r²SCAN run on HfZr2N in Immm, (010) surface, 8.8 Å film finished: average distance from each atom to its closest neighbor = 2.207 Å, distance between the top and bottom atomic planes of the slab = 6.880 Å, shortest interatomic distance = 2.084 Å
HSE run on tetragonal Al5CuPtCo (110) surface in P4mm, film 6.0 angstroms in thickness (remark: doubtful) finished: vacuum work function = 4.65 eV